Within DD-r2SCAN, an O monovacancy next to H in an interstitial position in baddeleyite-type hafnia (ground-state configuration in each charge state) (remark: the supercell may bias an open shell's anisotropy; not checked against measurements) is found to have a lowest principal value of the elastic dipole tensor for q = -2, E_F = E_VBM (positive = expansive) of -3.0 eV, an elastic dipole tensor, middle principal component, q = -2, E_F at VBM, positive if the defect expands the lattice of 1.3 eV and a highest principal component of the elastic dipole tensor, P_max (charge state -2, Fermi level at the valence band maximum, positive for expansion of the host) of 14.0 eV.
the reaction SiFCH3(a) → SiCH3(a) + F(a) on PtSi(011), Si termination, b < a < c axis convention was studied in rev-vdW-DF2, where its length of the breaking Si-F bond in the transition state equals 2.22 Å, its TS imaginary mode frequency with a frozen slab (absolute value) equals 98 cm-1, its net QTAIM charge on the adsorbate in the transition state equals 0.32 e and its ZPE correction to the forward barrier equals -0.02 eV.